DFT results

Q: What does GAM give for Li4SnSiS6 (Cm) (remark: doubtful: it includes the strain energy of another functional's geometry)?
A: The ΔE_f is -0.86 eV/atom.

Task: estimate the HSE06 result for Li3NbS2Se2 (Cmm2) (-1.6% (100) biaxial strain).
Answer: length of lattice vector a 8.597 Å, lattice parameter b 8.847 Å, lattice parameter c 6.081 Å, crystallographic density D_x 2.411 g/cm³, mean nearest-neighbour distance 2.383 Å and shortest Nb–X distance (X in the first shell) 2.258 Å

Q: What does HISS+SOC give for B1 yttrium monocarbide?
A: The D(E) averaged from about 0.2 eV below to about 0.2 eV above E_F is 0.678 states/eV per atom, the average Fermi velocity is 6.468 10⁵ m/s and the total-energy difference E − E_Cmcm is 178.3 meV per atom.

Q: What does rigid-ion Morse (force field) give for pyrochlore scandium pyrosilicate ([001]–[110] shear strain: +4.5%)?
A: The strain energy E_s is 1.308 meV per atom and the shear stress σ_s is 1.088 GPa.

Task: estimate the SevenNet-l3i5+D3(BJ) (machine-learned potential) result for orthorhombic calcium zirconium trioxide (+1.6% (010) biaxial strain).
Answer: strain energy E_s 6.835 meV per atom and average in-plane stress (tensile positive) 5.164 GPa

Task: estimate the HSE06+BSE result for K2TlPO4 (Imm2) (+1.5% (001) biaxial strain).
Answer: exciton binding energy (lowest direct state) 1.014 eV, energy of the first bright exciton 4.059 eV and BSE refractive index at 589 nm 1.927

Q: What does GGA-PBEsol give for Zr2SeS (Ama2)?
A: The cell volume per atom is 18.5 A^3/atom.

Q: What does GGA-PBEsol give for AuAs3O6 (P2/m) (remark: doubtful)?
A: The calculated direct band gap is 0.879 eV.

Task: estimate the r²SCAN result for Zr6O3N (R32) (0% unlike-species pairs, R32 ordering).
Answer: cell volume per atom 14.4 A^3/atom

Q: What does GGA-PBEsol give for CsGeF3 (R3c) (remark: without LO-TO splitting)?
A: The highest phonon wavenumber at q = 0 (without LO–TO splitting) is 525 cm^-1.

Q: What does r2SCAN+rVV10 give for MnS6F2 (C2/m) (-2.4% (010) biaxial strain)?
A: The cell volume per atom is 17.9 A^3/atom.

Task: estimate the r²SCAN result for CaPd4O8 (R-3m) (-3% (0001) biaxial strain).
Answer: cell volume per atom 13.7 A^3/atom

Q: What does r²SCAN give for CrFe5Al2 (I4/mmm) (uniaxial [001] strain of +2.4%, laterally clamped) (remark: doubtful: it relaxed to a cell whose proportions differ from the given one's by over 8%)?
A: The magnetic moment is 1.48 μB/atom.

Task: estimate the HSE06 result for AsNi2GaO6 (R3).
Answer: magnetic moment 0.00 μB/atom

Task: estimate the r²SCAN result for Mg3Hg3Se4Te2 (P3m1) (remark: without LO-TO splitting).
Answer: highest phonon wavenumber at q = 0 (without LO–TO splitting) 310 cm^-1

Q: What does BLYP give for CrFe3 (P4/mmm) (remark: doubtful)?
A: The cell volume per atom is 12.0 A^3/atom.

Task: estimate the r2SCAN-L result for PbTe2 (I4/mcm).
Answer: cell volume per atom 34.0 A^3/atom

Task: estimate the N12 result for PtPdNi2 (R-3m) (spin-polarized, FM).
Answer: magnetic moment 0.35 μB/atom

Task: estimate the LDA result for MnFeGe (P6_3/mmc) (pressure: 9 GPa).
Answer: D(E) averaged from about 0.2 eV below to about 0.2 eV above E_F 0.756 states/eV per atom, electron spin polarization in an energy window around E_F 1.51 % and maximum atom-resolved spin moment 2.037 μB

Task: estimate the AM05 result for CrCo2Ge (P4/mmm).
Answer: magnetic moment 1.00 μB/atom

Q: What does EAM (force field) give for Co2PtNi (Amm2) (-3% (100) biaxial strain)?
A: The strain energy E_s is 24.31 meV per atom and the average in-plane stress (tensile positive) is -12.01 GPa.

Task: estimate the LDA result for SiPd2 (I4/mmm) (+2.25% shear strain between [100] and [001]).
Answer: calculated band gap 0.00 eV
When unstrained SiPd2 (P-62m) is measured, the band gap is 0 eV (a metal, no gap).

Q: What does PET-OMat-S (machine-learned potential) give for NbW4Mo5 (P4/mmm)?
A: The C44 is 107.0 GPa, the Hill-averaged Poisson ratio is 0.299, the longitudinal acoustic velocity (polycrystalline average) is 5.601 km s⁻¹, the v_t (polycrystal) is 3.001 km s⁻¹ and the Debye temperature from elastic constants is 394.7 K.

Q: What does r²SCAN give for CaZnTi4O8 (Amm2)?
A: The D(E) averaged from about 0.4 eV below to about 0.4 eV above E_F is 0.427 states/eV per atom.

Task: estimate the GGA-PBEsol result for Cd7Cu (Cmmm).
Answer: minimum optical phonon frequency ω_min at the Γ point (imaginary modes negative) 34.90 cm^-1

Q: What does HSEsol give for Au6Sn5 (C2/m)?
A: The D(E) averaged from about 0.4 eV below to about 0.4 eV above E_F is 0.330 states/eV per atom.

Task: estimate the SevenNet-0 (machine-learned potential) result for LaPt2Al2 (P4/nmm).
Answer: cell volume per atom 19.7 A^3/atom

Task: estimate the M06-2X result for C6H3Cl3 (C2/c).
Answer: calculated direct band gap 7.285 eV

Task: estimate the GGA-PBEsol result for PbSnGePAs (P1) (remark: doubtful: it relaxed to a cell whose proportions differ from the given one's by over 8%; without LO-TO splitting).
Answer: highest phonon wavenumber at q = 0 (without LO–TO splitting) 293 cm^-1

Q: What does PBEsol0 give for MgAu2SnS4 (I-42m)?
A: The calculated direct band gap is 1.133 eV.

Task: estimate the GGA-PBEsol result for Sc7Pd2Te2 (Imm2) (at the lattice parameters of Sc7Ni2Te2).
Answer: mean nearest-neighbour distance 2.713 Å and mean Pd-site bond distance (CN = 7) 2.702 Å

Task: estimate the revTPSS result for CrRu3 (Pmm2).
Answer: D(E) averaged from about 0.2 eV below to about 0.2 eV above E_F 0.995 states/eV per atom and average Fermi velocity 3.838 10⁵ m/s